{"compound": "a-InGaZnO4 cooled at a rate of 3 × 10¹² K/s", "system": "In atom (bonded to 6 O at 2.13 to 2.22 Å), sample 2, generated by quenching, no defect introduced", "method": "r²SCAN with semicore states", "remark": "such values missed their lab check, which had only other elements; a learned potential made the glass", "¹¹⁵In NQCC (C_Q) [MHz]": -129}
{"compound": "amorphous phase of In-Ga-Zn-O with 10:1:1 cation stoichiometry", "system": "In atom (bonded to 5 O at 2.06 to 2.29 Å), sample 1, generated by quenching, no defect introduced", "method": "LAK on r²SCAN geometries", "remark": "such values missed their lab check, which had only other elements; a learned potential made the glass; the sign means little, as η is near 1", "¹¹⁵In NQCC (C_Q) [MHz]": 179}
{"compound": "amorphous phase of In-Ga-Zn-O with 4:2:3 cation stoichiometry", "system": "In atom (bonded to 5 O; 3.79 Å from the defect) at interstitial H (charge +1; as a hydroxyl; nearest metals Zn at 2.4 Å, In at 2.5 Å, Zn at 2.5 Å, In at 2.6 Å and In at 2.6 Å)", "method": "HSE06 on r²SCAN geometries", "remark": "such values missed their lab check, which had only other elements; a learned potential made the glass; the sign means little, as η is near 1", "¹¹⁵In NQCC (C_Q) [MHz]": -115}
{"compound": "amorphous indium zinc oxide with an atomic In:Zn ratio of 2:1", "system": "In atom (bonded to 5 O; 3.87 Å from the defect) at an O vacancy holding one H (charge -1; as H on metal; the missing O was bonded to 3 In and 1 Zn; nearest metals In at 1.8 Å, In at 2.0 Å, Zn at 2.1 Å, In at 3.2 Å and In at 3.4 Å)", "method": "LAK on r²SCAN geometries", "remark": "such values missed their lab check, which had only other elements; a learned potential made the glass; it may ionize in a larger cell; metals trap two of the electrons, and in HSE06 such forms are almost never as stable as charge +1; includes a lasting rearrangement of the glass", "¹¹⁵In NQCC (C_Q) [MHz]": 231}
{"compound": "amorphous phase of In-Ga-Zn-O with 3:1:2 cation stoichiometry", "system": "In atom (bonded to 7 O at 2.14 to 2.43 Å), sample 6, generated by quenching, no defect introduced", "method": "HSE06 on r²SCAN geometries", "remark": "such values missed their lab check, which had only other elements; a learned potential made the glass", "¹¹⁵In NQCC (C_Q) [MHz]": -128}
{"compound": "In2O3 in the amorphous state", "system": "In atom (bonded to 5 O at 2.07 to 2.32 Å) (the higher in coupling of 2 such), sample 2, generated by quenching, no defect introduced", "method": "HSE06 on r²SCAN geometries", "remark": "such values missed their lab check, which had only other elements; a learned potential made the glass; the sign means little, as η is near 1", "¹¹⁵In NQCC (C_Q) [MHz]": 211}
{"compound": "amorphous In-Ga-Zn oxide (In:Ga:Zn = 5:1:3)", "system": "In atom (with a share of the trapped electrons; neighbours O at 2.11, 2.23, 2.27 and 2.43 Å; nearest metal In at 2.82 Å; 4.17 Å from the defect) at interstitial H (charge -1; as a hydroxyl; nearest metals In at 2.4 Å, In at 2.6 Å, In at 2.6 Å, Ga at 2.7 Å and In at 3.0 Å)", "method": "HSE06 on r²SCAN geometries", "remark": "such values missed their lab check, which had only other elements; a learned potential made the glass; the structure isn't a minimum in HSE06; it may ionize in a larger cell; metals trap two of the electrons, and in HSE06 such forms are almost never as stable as charge +1", "¹¹⁵In NQCC (C_Q) [MHz]": -320, "η (EFG)": 0.18}
{"compound": "amorphous phase of In-Ga-Zn-O with 2:3:1 cation stoichiometry", "system": "In atom (with a share of the trapped electrons; neighbours O at 2.13, 2.21, 2.22 and 2.42 Å; nearest metal Ga at 2.69 Å; 2.03 Å from the defect) at an O vacancy (charge 0; the missing O was bonded to 1 In, 1 Ga and 1 Zn; nearest metals Ga at 1.4 Å, Zn at 2.0 Å, In at 2.0 Å, In at 3.3 Å and Zn at 3.4 Å)", "method": "r²SCAN", "remark": "such values missed their lab check, which had only other elements; a learned potential made the glass; the sign means little, as η is near 1", "¹¹⁵In NQCC (C_Q) [MHz]": -280, "η (EFG)": 0.94}